dried amorphous SiO2, with strained, exposed Si and 1.4 free OH per nm², C atom (in C2H4O; bonded to 3 H and C) of reacted MeCHO (inserted into a surface Si-O bond), coverage 0.69 per nm² by HSE06 ΔSCF on r2SCAN+rVV10 geometries (remark: not checked against measurements; one small patch, and a learned potential made the glass; the surface is metastable, as it has a lower form; other products may be lower) => core-level C 1s binding-energy shift (relative to C bonded to 3 H and C in gaseous MeCHO) -1.05 eV